{"compound": "Ca2Fe2N3", "space_group": "C2/m", "method": "r2SCAN meta-GGA", "ratio of lattice thermal conductivity to coefficient of linear thermal expansion at 300 K (r2SCAN) [MW/m]": 0.77}